| formula | symmetry | case | method | remark | result |
|---|---|---|---|---|---|
| 4H-SiC | P6$_{3}$mc, No. 186 | complex formed by an interstitial O atom and a substitutional Mg impurity at the Si site, 4H polytype, charge -1, spin 1/2, on the quasi-cubic site of Si, about Cs symmetry, nucleus: Mg with 1 O at 1.94 Å and 4 C at 2.05 to 2.34 Å, part of the defect, 2.34 Å from the atom with the most spin | r²SCAN on HSE06 geometries | - | magnesium-25 quadrupole coupling constant eQV_zz/h 19.1 MHz; ∫(ρ↑ − ρ↓) dV over the atom's Voronoi cell 0.018 electrons |
| rhombohedral LaAlO3 | R-3c | interstitial H next to interstitial H, charge +2, Ci symmetry, atom: the other of the defect's two H, with 1 O and 2 La as neighbours | r²SCAN | - | largest principal self-force constant with all other atoms frozen 40.8 eV/Å²; on-site force constant along the intermediate principal axis (all other atoms fixed) 4.75 eV/Å²; on-site force constant along the softest direction (all other atoms fixed) 1.84 eV/Å²; H − D isotopic difference in harmonic zero-point vibrational energy (ZPVE) 90 meV |
| O vacancy near the interface of amorphous Al$_{2}$O$_{3}$ on monolayer MoS$_{2}$ | - | d = 5.3 Å from interface 2 into a-Al$_{2}$O$_{3}$, local coordination 3 × Al | HSE06+D3(BJ) | one site in one model; shallow levels aren't counted; a nearby site is lower; a lower state of another sort isn't counted; a lower structure may be missing | stable charge state across the band gap of monolayer MoS$_{2}$ 2 e |
| amorphous In-Zn oxide (In:Zn = 1:2) | - | O atom (bonded to 4 In; 2.61 Å from the defect) at interstitial H (charge +1; as a hydroxyl; nearest metals Zn at 2.2 Å, Zn at 2.5 Å, In at 2.6 Å, In at 2.6 Å and In at 2.8 Å) | LAK on r²SCAN geometries | such values missed their lab check; a learned potential made the glass | ¹⁷O quadrupolar coupling constant C_Q 1.34 MHz |